1. K$_2$Te$_2$ (potassium telluride) [P6$_3$/mmc], point defect H$_{i}$: r²SCAN, against HSE06's band edges deepest defect level measured from the nearest band edge 0.48 eV, energy of the defect's acceptor level (E$_{VBM}$ = 0) 0.98 eV, defect formation energy of interstitial hydrogen in the +1 charge state for E$_F$ at the top of the valence band 1.22 eV